DFT results

Compound; Symmetry; System; Functional; Remark; Result
Br4 Os1; Cmmm, #65; Fe_{Os} center, 1 in 6; DFT (LDA); doubtful: it includes the strain energy of another functional's geometry; substitution energy -1.28 eV
Cd1 Se1 Te1 Zn1; Pm, #6; P_{Te} center (next to 1 Cd and 3 Zn), 1 in 8; DFT (r2SCAN); -; substitution energy 1.54 eV
SrAs3; C2/m; Si substituting for As (3-fold site), 1 in 48; DFT-PBEsol; -; density of states within about 0.4 eV of the Fermi level 0.138 states/eV per atom
Cl1 H2 La1; -; neutral V_{Cl} center in a sheet, 72-atom cell; hybrid DFT (HSE06); doubtful; electron affinity 3.49 eV
Cu2 P1 S4; I-42m, #121; (101)-oriented surface, 13.8 Å film; rMS-RPBEl; doubtful: it includes the strain energy of another functional's geometry; surface energy 0.09 J/m²
Ag1 Al1 Cu2; P4mm, #99; (110)-oriented surface, 4.3 Å film; GAM; -; density of states within about 0.2 eV of the Fermi level 0.557 states/eV per atom
Pt1 Se1 Sn1; -; (100) film, about 9 Å thick, with Ge for the outermost Sn; HISS; -; ionization potential 5.15 eV
Bi6 Ce2 La1 Sn3; C2/m, #12; -; rMS-RPBEl; -; density of states within about 0.4 eV of the Fermi level 1.296 states/eV per atom
Ni1 Rh1 Y3; P21/m, #11; (010)-oriented surface, 7.9 Å film; HISS; doubtful: it includes the strain energy of another functional's geometry; surface energy 1.15 J/m²
Cu1 Ir2 Zr1; P4/mmm, #123; Au_{Ir} center, 12.5% Au; hybrid DFT (HSE06); -; density of states within about 0.4 eV of the Fermi level 0.303 states/eV per atom
ZrTi2N2O3; C2/m; P substituting for N (next to 4 Ti), 1 in 12; PBEsol+DMFT; -; "largest lasting moment of a d shell in the paramagnet 0.033 μB; largest instantaneous moment of a d shell 1.297 μB"
Mg15Si; P-6m2; neutral N interstitial, 48-atom cell, Si-rich; hybrid DFT (HSE06); doubtful: it includes the strain energy of another functional's geometry; defect formation energy -1.13 eV
Ag1 Sb1 Te2; P-3m1, #164; neutral Te_{Ag} center (site 1 of 2), 36-atom cell, from the pure elements; DFT-PBEsol; -; defect formation energy -0.06 eV
SrMnTeO6; P312; -; HSE12; -; net moment 0.33 μB per atom
Au1 In1 Te3 Zr1; Cmcm, #63; -; DFT (r2SCAN); -; volume 28.7 Å³ per atom
Ge1 Si2 Sn1; I212121, #24; neutral Si_{Sn} center, 32-atom cell, from the pure elements; DFT (LDA); doubtful: it includes the strain energy of another functional's geometry; defect formation energy 0.02 eV
Pd1 Pt3 Se8; R-3m, #166; -; HSE06+D3(BJ); doubtful; calculated band gap 0.30 eV
Co3 Mn4 Ni1; I4/mmm, #139; (100)-oriented surface, 8.0 Å film; DFT (r2SCAN); -; net moment 2.53 μB per atom
C8 Ta5 Ti3; R3m, #160; Nb_{Ta} center (site 3 of 5), 20% Nb; N12; -; density of states within about 0.4 eV of the Fermi level 0.305 states/eV per atom
Ag1 Ir1 La2; R-3m, #166; (11-20)-oriented surface, 12.6 Å film; r2SCAN+SOC; -; density of states within about 0.2 eV of the Fermi level 0.566 states/eV per atom
La1 S2 Y1; R-3m, #166; (11-20)-oriented surface, 7.9 Å film; DFT (r2SCAN); -; work function 2.35 eV
Ge2 Ni3; P2/c, #13; -; DFT-PBEsol; -; density of states within about 0.4 eV of the Fermi level 0.497 states/eV per atom
Ga7AlP7As; Cm; neutral P vacancy (site 5 of 7), 32-atom cell, from the pure elements; r2SCAN+D3(BJ)-ATM; -; defect formation energy 3.68 eV
Ca1 Ga4 O7; C2/c, #15; C_{Ga} center (site 2 of 2), 1 in 8; DFT (r2SCAN); -; substitution energy 4.56 eV
H4 I1 N1; P4/nmm, #129; -; HISS; -; "calculated smallest direct gap 5.238 eV; hole mass (harmonic mean over directions) 1.440 m_e"
Al6 Fe5 Ni1; Cmmm, #65; (010)-oriented surface, 6.0 Å film; hybrid DFT (HSE06); -; net moment 1.06 μB per atom
Au2 Ge2 La1 Y1; Imm2, #44; -; DFT-PBEsol; doubtful: the cell and its end members may not have kept one structure; energy of mixing from LaAuGe and YAuGe in the P63/mmc structure 12.86 meV/atom
Hf2CoGe2; P4/mbm; -; MACE-MPA-0 (machine-learned potential); -; bulk modulus 148 GPa
Cr1 Cu1 S2; R3m, #160; (11-20)-oriented surface, 5.2 Å film; DFT (r2SCAN); -; largest spin moment on one atom 3.269 μB
Ge1 S1 Se3 Sn1; Cm, #8; sheet, 1 layer; r2SCAN+D3(BJ); doubtful; ionization potential 6.02 eV
Fe2 Mo1 Nb1 Ti2; C2/m, #12; -; DFT-PBEsol; -; density of states within about 0.4 eV of the Fermi level 1.053 states/eV per atom
Mn1 Rh2 Sb1; I4/mmm, #139; -; DFT (r2SCAN); -; volume 15.3 Å³ per atom